Simulation summary

formula, symmetry, functional, formation energy [eV per atom]
SrPt, Cmcm, r²SCAN+rVV10, -0.82
BaTc₄Si₂, Cmmm, PBE, -0.24
Hf5GaGe3, P63/mcm, r2SCAN, -0.68
AlB2-type BaGa₂, -, PBE, -0.48